Calculated properties

Calculations on an O atom (bonded to 2 Ga and 1 Zn; 3.68 Å from the defect) at an O vacancy holding two H (charge +2; as one H on metal and a hydroxyl; the missing O was bonded to 2 In and 1 Ga; nearest metals Ga at 1.7 Å, In at 2.0 Å, In at 2.4 Å, Ga at 3.3 Å and Zn at 3.8 Å) in low-density a-InGaZnO4 (ρ = 4.75 g/cm³) with LAK on r2SCAN geometries (remark: such values missed their lab check; a learned potential made the glass) yield an electric quadrupole coupling constant C_Q of the O-17 nucleus of 4.73 MHz. With LAK on r2SCAN geometries, we obtain for an O atom (bonded to 2 In and 1 Ga; 2.75 Å from the defect) at an O vacancy holding one H (charge +1; as H on metal; the missing O was bonded to 2 Ga and 1 Zn; nearest metals Ga at 1.8 Å, Zn at 1.9 Å, Ga at 2.6 Å, Ga at 2.7 Å and Ga at 3.7 Å) in amorphous In-Ga-Zn-O (In:Ga:Zn = 2:1:1) (remark: such values missed their lab check; a learned potential made the glass) an electric quadrupole coupling constant C_Q of the O-17 nucleus of 4.91 MHz. Calculations on an O atom (bonded to 4 In; 3.18 Å from the defect) at an O vacancy (charge 0; the missing O was bonded to 2 In and 2 Zn; nearest metals In at 1.4 Å, Zn at 2.2 Å, Zn at 2.6 Å, Zn at 2.6 Å and In at 2.7 Å) in amorphous In-Ga-Zn-O (In:Ga:Zn = 5:1:6) with LAK on r2SCAN geometries (remark: such values missed their lab check; a learned potential made the glass) yield an electric quadrupole coupling constant C_Q of the O-17 nucleus of 3.73 MHz. With r2SCAN, we obtain for an O atom (bonded to 3 In and 1 Zn; 3.33 Å from the defect) at an O vacancy (charge 0; the missing O was bonded to 2 In and 2 Zn; nearest metals In at 1.8 Å, Zn at 2.0 Å, Zn at 2.1 Å, In at 2.4 Å and Zn at 3.2 Å) in amorphous In-Ga-Zn-O (In:Ga:Zn = 3:1:1) (remark: such values missed their lab check; a learned potential made the glass) an electric quadrupole coupling constant C_Q of the O-17 nucleus of 2.23 MHz and a η (EFG) of 0.12. With LAK on r2SCAN geometries, we obtain for an O atom (bonded to 1 In, 1 Ga and 2 Zn at 1.93 to 2.13 Å) in amorphous In-Ga-Zn oxide (In:Ga:Zn = 4:1:1) (defect-free, quenched sample 4) (remark: such values missed their lab check; a learned potential made the glass) an electric quadrupole coupling constant C_Q of the O-17 nucleus of 2.28 MHz.